{"formula": "Cu4Hg2SnGeS8", "sg": "Amm2", "xc": "r²SCAN+D3(BJ)", "remark": "doubtful: it includes the strain energy of another functional's geometry", "mixing enthalpy with respect to I-42m Cu2HgSnS4 and I-42m Cu2HgGeS4 [meV atom⁻¹]": 4.682}
{"formula": "YbBi2O4Cl", "sg": "P4/mmm", "case": "neutral Cl interstitial, 32-atom cell, from the pure elements", "xc": "PBEsol", "formation energy [eV]": 1.8}
{"formula": "AgMgBa", "sg": "P4/nmm, no. 129", "xc": "r²SCAN-L", "density of states N(E) averaged over approximately EF ± 0.4 eV [states/eV per atom]": 0.760}
{"formula": "cubic pyrochlore Nb2Ca2O7", "case": "Ba_Nb, site fraction 1/8", "xc": "PBEsol", "computed widest gap in the density of states around EF [eV]": 2.552, "computed HOMO-LUMO energy gap ΔEHL [eV]": 0.000, "lab value": "undoped Nb2Ca2O7 (phase not stated): band gap = 4.3 eV (powder)"}
{"formula": "SnZnRhIr", "case": "(110)-oriented film, approximately 9 Å thick", "xc": "HSE06", "work function φ [eV]": 4.8}
{"formula": "Zn2CdS2Se", "sg": "R3m, no. 160", "xc": "Stillinger-Weber (force field)", "V/N [Å^3/atom]": 22}
{"formula": "A15 AuTa3", "case": "In_Au, site fraction 1/8", "xc": "HSE06", "substitution energy E_sub [eV]": 0.3}
{"formula": "Al2PdMn", "sg": "P4/mmm, no. 123", "case": "Mn_Pd[0], pure-element reservoirs, 32-atom supercell", "xc": "r²SCAN", "formation energy [eV]": 1.5}
{"formula": "Ni4Co", "sg": "I4/m, no. 87", "case": "(110) surface, film thickness 11.6 Å", "xc": "r²SCAN+rVV10", "work function φ [eV]": 4.4}
{"formula": "ZnAg11Ca", "sg": "P-1, no. 2", "case": "Zn_Ag[0] (next to 12 Ag, 1 Ca and 1 Zn), pure-element reservoirs, 26-atom supercell", "xc": "PET-OMAD-S (machine-learned potential)", "formation energy [eV]": -0.1}
{"formula": "In3PAsSb", "sg": "Pm, no. 6", "xc": "r²SCAN", "unit-cell parameter a [Å]": 7.599, "b lattice parameter [Å]": 4.372, "c-axis lattice parameter [Å]": 10.71}
{"formula": "RhNb14Ta", "sg": "P4/mmm, no. 123", "case": "V_Nb[0] (site 3 of 5), 32-atom supercell", "xc": "r²SCAN", "mean outward displacement of first-shell atoms from the defect site [Å]": -0.113, "largest displacement of a host atom [Å]": 0.116}